First-principles data

1. CuSrSi<sub>3</sub> [I4mm], neutral copper vacancy (VCu), 25 atoms/cell: hybrid DFT (HSE06) density of states within about 0.4 eV of the Fermi energy 0.225 states/eV per atom
2. SmAgPb [P63mc], (10-10) surface, 4.2 Å film: DFT (PBEsol) total magnetic moment per atom 2.05 Bohr magnetons per atom
3. Zn<sub>3</sub>Zr (0001) [P6<sub>3</sub>/mmc], thickness t = 10.8 Å: HISS calculated energy gap 0.00 eV
4. Ge<sub>5</sub>Si<sub>3</sub>C<sub>2</sub> (100) [Imm2], thickness t = 3.6 Å: hybrid DFT (HSE06) electron work function 4.47 eV
5. AlKC<sub>2</sub>O<sub>6</sub> [R-3], neutral oxygen self-interstitial (O<sub>i</sub>), 40 atoms/cell: r2SCAN0 calculated largest energy gap near the Fermi level 7.723 eV, calculated E<sub>LUMO</sub> − E<sub>HOMO</sub> 7.723 eV
6. Ta3Mo [P-1], neutral Ta vacancy (site 3 of 3), 32-atom cell: DFT (PBEsol) density of states within about 0.4 eV of the Fermi energy 1.010 states/eV per atom
7. LaIrNi2 [R3m]: hybrid DFT (HSE06) density of states within about 0.2 eV of the Fermi energy 0.428 states/eV per atom, average electron speed at the Fermi level 4.743 10⁵ m/s
8. CdAs2 [P41212], neutral H interstitial, 24-atom cell, As-rich: hybrid DFT (HSE06) (remark: doubtful: it includes the strain energy of another functional's geometry) energy of formation 1.55 eV